* I transfer from adsorbed CH3CH2I to the surface, leaving adsorbed C2H5, on Rh(111) already bearing 1.9 MeCp ligands per square nanometer, 1.57 nm² cell: harmonic transition-state theory on rev-vdW-DF2 (remark: this method missed its lab check on clean surfaces' barriers; any barrier to entering the layer is left out) base-10 logarithm of the reaction probability per incident gas molecule at 300 °C, if not blocked by the layer 0.0
* reaction Ti(N(CH3)2)4* → Ti(CH3NCH2)(N(CH3)2)3* + H* on Si-terminated C54-TiSi2(111) precovered with 7.7 CH3 per nm², 1.82 nm² cell: harmonic transition-state theory on RPBE//rev-vdW-DF2 (remark: the surface itself rearranges; may be too fast, as any rise to the separated fragments isn't counted) base-10 logarithm of the reaction probability per incident gas molecule at 300 °C, if not blocked by the layer -28.7